Calculated properties

r2SCANh run on In1 O6 Sr2 Ta1 (I4/m, No. 87) finished: net magnetization = 0.00 μB/atom
DFT-PBE run on sodium hydride (P63/mmc, No. 194) finished: net magnetization = 0.00 μB/atom
DFT-r2SCAN run on NaLiZn2N2 (R-3m) finished: crystallographic density D_x = 4.01 g/cc, cohesive energy per atom = 2.71 eV per atom, density of states at the Fermi level = 0.007 per eV per atom
DFT-r2SCAN run on KInSn2 (P212121) finished: average volume per atom = 32.1 Å^3/atom